formula & symmetry & system & expt. & method & remark & result \\
\hline
InAl$_{2}$AsSb$_{2}$ & P3m1 & (11$\bar{2}$0) face, t$_{film}$ = 8.7 Å & - & WC & - & IP 4.91 eV \\
Al$_{4}$SnO$_{8}$ & C2/m & neutral O-site vacancy (next to 1 Al), 26-atom simulation cell & - & PBEsol & - & displacement d$_{max}$ of the most displaced host atom 0.102 Å \\
In$_{3}$GaSe$_{2}$S$_{2}$ & R3m & neutral S on the Ga site, +2.4% biaxial strain in the (0001) plane of the ordered structure, 32-atom supercell, referenced to the pure elements & - & PET-OMat-S+D3(BJ) (machine-learned potential) & - & defect formation energy 1.40 eV \\
VMoN2 & P63/mmc & (10-10) surface, 7.3 Å film & - & PBE & - & surface energy 2.47 J m⁻² \\
cristobalite-type BPO4 & I-4 & - & - & PBE & - & computed maximum bandgap in the neighbourhood of the Fermi energy 7.577 eV; computed energy gap between occupied and unoccupied states 7.577 eV \\
Sr$_{4}$MgZnN$_{4}$ & Cmmm & neutral N-site vacancy (next to 1 Mg), 30-atom simulation cell & - & r²SCAN & - & average nearest-neighbor outward relaxation at the defect site 0.027 Å; displacement d$_{max}$ of the most displaced host atom 0.173 Å \\
2H-SnS2 & P-3m1 & sheet, 1 layer & - & optB88-vdW & - & formation energy per atom -0.39 eV/atom \\
Mg$_{2}$HgSeTe$_{2}$ & I$\bar{4}$m2 & neutral Hg on the Mg site, biaxially strained by +2.4% in the (001) plane (ordered-cell indices), supercell of 30 atoms & - & PBEsol & - & average nearest-neighbor outward relaxation at the defect site 0.068 Å; displacement d$_{max}$ of the most displaced host atom 0.086 Å \\
Na2CrO4 & Cmcm & - & - & PBE & doubtful & conduction-band effective mass 4.04 m₀ \\
TaSnS$_{2}$ & P6$_{3}$/mmc & neutral Ta interstitial, pure-element reservoirs, 32-atom supercell & - & PBEsol & - & defect formation energy 1.21 eV \\
PdPb$_{2}$Sn$_{2}$ & P2/c & (100) face, t$_{film}$ = 12.0 Å & - & PBEsol & doubtful: it includes the strain energy of another functional's geometry & surface energy 0.34 J m⁻² \\
CuAlTe$_{2}$ & P3m1 & substitutional Cl on the Te site (next to 3 Al and 1 Cu), with 25% chlorine & - & PBE & - & computed energy gap between occupied and unoccupied states 0.000 eV \\
MoPb$_{2}$ & P6$_{2}$22 & - & - & PBE & - & computed E$_{gap}$ 0.00 eV \\
KLaZrTiO6 & I-4 & - & - & PBEsol & - & average volume per atom 12.7 Å³/atom \\
LaFe2Si2 & I4/mmm & (101) surface, 15.0 Å film & - & PBE & doubtful & computed E$_{gap}$ 0.00 eV \\
LaYTa2O8 & C2 & neutral Cu interstitial, 24-atom cell & - & RPBE & - & total spin magnetic moment of the cell 1 Bohr magnetons; maximum local spin moment 0.170 Bohr magnetons \\
In$_{2}$GaAlSb$_{4}$ & P$\bar{4}$2m & - & - & PBE & - & length of lattice vector a 6.418 Å; c lattice constant 6.454 Å \\
wurtzite InN & P6$_{3}$mc & - & - & r²SCAN & - & computed energy gap between occupied and unoccupied states 0.076 eV \\
Sr$_{2}$ZrSnO$_{6}$ & I4/m & substitutional Sc on the Sr site, sublattice concentration 1/6 & - & PBEsol & doubtful: the moment doesn't fit the electron count, so bands are partly filled on this k-mesh & total spin magnetic moment of the cell 0.782 Bohr magnetons; maximum local spin moment 0.534 Bohr magnetons \\
PtTe & R$\bar{3}$m & - & - & r2SCAN+rVV10 & - & N(E) within ~0.4 eV of E$_{F}$ 0.434 states/eV per atom \\
ScInNb$_{2}$O$_{8}$ & P2 & neutral F interstitial, 24-atom simulation cell & - & PBE & - & total spin magnetic moment of the cell 1 Bohr magnetons; maximum local spin moment 0.458 Bohr magnetons \\
IrCo$_{6}$ & R$\bar{3}$ & - & - & PBEsol & doubtful & net spin moment 1.33 μ_B/atom \\
TaW$_{2}$N$_{3}$ & R32 & - & - & PBEsol & - & N(E) within ~0.4 eV of E$_{F}$ 0.439 states/eV per atom; WN–TaN mixing energy (P$\bar{6}$m2 endmembers as reference) -6.276 meV atom⁻¹ \\
stishovite (SiO$_{2}$) & - & (100) face, t$_{film}$ = 12.7 Å & SiO2 (amorphous): electron affinity 0.9 eV (298 K) & PBE0@PBE & - & CBM depth below vacuum 3.07 eV \\
HfTiO4 & Pc & neutral Ti vacancy, 24-atom cell & - & PBEsol & - & total spin magnetic moment of the cell 4 Bohr magnetons; maximum local spin moment 0.680 Bohr magnetons \\
Cd6SSe3Te2 & P3m1 & neutral Te vacancy (site 1 of 2), 36-atom cell, from the pure elements & - & PBEsol & - & defect formation energy 2.03 eV \\
Bi$_{3}$SbTe$_{6}$ & Cm & 2D sheet, 2-layer stack & - & PBE+D3(BJ) & - & average nearest-neighbor distance ⟨d$_{NN}$⟩ 3.057 Å; geometric thickness (center to center of the outermost atoms) 17.66 Å; average interlayer spacing 10.13 Å \\
TiSi2-type TiGe$_{2}$ & - & (010) face, t$_{film}$ = 4.3 Å & - & PBEsol & - & surface energy 1.66 J m⁻² \\
Te$_{4}$S$_{5}$ & P1 & - & - & PBEsol & - & formation energy per atom 0.03 eV/atom \\
zinc-blende FeN & - & (110) face, t$_{film}$ = 7.4 Å & - & LDA & doubtful & electron work function 5.37 eV \\
MgHg2 & I4/mmm & (100) surface, 7.8 Å film & - & PBEsol & doubtful: it includes the strain energy of another functional's geometry & surface energy 0.66 J m⁻² \\
B4N3P & Cm & - & - & PBEsol & - & computed E$_{gap}$ 0.00 eV \\